Compound	Symmetry	Theory	Volume per atom [Å^3/atom]
NiZnAl2	P4/mmm	r²SCAN	14
TiVWB6	P-6m2, No. 187	r²SCAN	8